Calculated properties

| compound | space group | method | result |
|---|---|---|---|
| CoCuBaAs₂ | F222, orthorhombic | SevenNet-l3i5 (machine-learned potential) | atomic volume 20.6 Å3/atom |
| ordered Sc₀.₅In₀.₅N | P4/nmm, tetragonal | PBEsol | m_h* (harmonic average over directions) 0.500 m_0 |
| ordered SrTi₀.₅Zr₀.₅O₃ | P4/mmm, tetragonal | r2SCAN | electron effective mass m* 0.65 m_0 |
| Hf₂SiC₃ | Cm, monoclinic | PBEsol | first-shell ⟨d⟩ at the Hf site 2.273 Å |